First-principles data

Calculations on gaseous Hf(OH) (name: hydroxohafnium) with binary-encounter-Bethe (BEB) theory on Hartree-Fock orbitals with an ωB97M-V threshold (remark: not checked against measurements; its ionization threshold is unsure) yield an electron-impact ionisation rate coefficient for Maxwellian electrons at kT = 2 eV of 2.4e-15 m³/s and an electron-impact ionisation rate coefficient for Maxwellian electrons at kT = 3 eV of 9.8e-15 m³/s. Calculations on gaseous InBr3(PMe3) (name: tribromo(trimethylphosphine)indium) with binary-encounter-Bethe (BEB) theory on G0W0 levels//ωB97X-D3(BJ) (remark: not checked against measurements) yield an electron-impact ionisation rate coefficient for Maxwellian electrons at kT = 2 eV of 1.1e-15 m³/s, an electron-impact ionisation rate coefficient for Maxwellian electrons at kT = 3 eV of 8.5e-15 m³/s, an electron-impact ionisation rate coefficient for Maxwellian electrons at kT = 5 eV of 5e-14 m³/s and an electron-impact ionisation rate coefficient for Maxwellian electrons at kT = 10 eV of 2.4e-13 m³/s. With binary-encounter-Bethe (BEB) theory on G0W0 levels//ωB97X-D3(BJ), we obtain for gaseous GaMe(nPr) (name: methyl(propyl)gallium) (remark: not checked against measurements) an electron-impact ionisation rate coefficient for Maxwellian electrons at kT = 2 eV of 8.1e-16 m³/s, an electron-impact ionisation rate coefficient for Maxwellian electrons at kT = 3 eV of 4.7e-15 m³/s, an electron-impact ionisation rate coefficient for Maxwellian electrons at kT = 5 eV of 2.5e-14 m³/s and an electron-impact ionisation rate coefficient for Maxwellian electrons at kT = 10 eV of 1.2e-13 m³/s. With binary-encounter-Bethe (BEB) theory on G0W0 levels//ωB97X-D3(BJ), we obtain for gaseous InMe3(SMe2) (name: (dimethyl sulfide)trimethylindium) (remark: not checked against measurements) an electron-impact ionisation rate coefficient for Maxwellian electrons at kT = 2 eV of 9.1e-16 m³/s, an electron-impact ionisation rate coefficient for Maxwellian electrons at kT = 3 eV of 6.4e-15 m³/s, an electron-impact ionisation rate coefficient for Maxwellian electrons at kT = 5 eV of 3.8e-14 m³/s and an electron-impact ionisation rate coefficient for Maxwellian electrons at kT = 10 eV of 1.9e-13 m³/s. Calculations on gaseous AlCl2(OCH2CF3) (name: dichloro(2,2,2-trifluoroethoxo)aluminium) with binary-encounter-Bethe (BEB) theory on G0W0 levels//ωB97X-D3(BJ) (remark: not checked against measurements) yield an electron-impact ionisation rate coefficient for Maxwellian electrons at kT = 2 eV of 1.9e-16 m³/s, an electron-impact ionisation rate coefficient for Maxwellian electrons at kT = 3 eV of 2.1e-15 m³/s, an electron-impact ionisation rate coefficient for Maxwellian electrons at kT = 5 eV of 1.6e-14 m³/s and an electron-impact ionisation rate coefficient for Maxwellian electrons at kT = 10 eV of 1e-13 m³/s. Calculations on gaseous GeMe3(CF3) (name: trimethyl(trifluoromethyl)germane) with binary-encounter-Bethe (BEB) theory on Hartree-Fock orbitals with an ωB97M-V threshold (remark: not checked against measurements; its ionization threshold is unsure) yield an electron-impact ionisation rate coefficient for Maxwellian electrons at kT = 2 eV of 1.5e-16 m³/s, an electron-impact ionisation rate coefficient for Maxwellian electrons at kT = 3 eV of 1.6e-15 m³/s and an electron-impact ionisation rate coefficient for Maxwellian electrons at kT = 5 eV of 1.3e-14 m³/s. With binary-encounter-Bethe (BEB) theory on G0W0 levels//ωB97X-D3(BJ), we obtain for gaseous VMe (name: methylvanadium) (remark: not checked against measurements) an electron-impact ionisation rate coefficient for Maxwellian electrons at kT = 2 eV of 9.9e-16 m³/s, an electron-impact ionisation rate coefficient for Maxwellian electrons at kT = 3 eV of 5e-15 m³/s, an electron-impact ionisation rate coefficient for Maxwellian electrons at kT = 5 eV of 2.2e-14 m³/s and an electron-impact ionisation rate coefficient for Maxwellian electrons at kT = 10 eV of 8.3e-14 m³/s.